Computed values

Ni4PrRu (Cmmm), H_{i} defect
functional: r²SCAN
remark: 4f moments left out
net magnetic moment reduction caused by one added H atom: 0.41 μB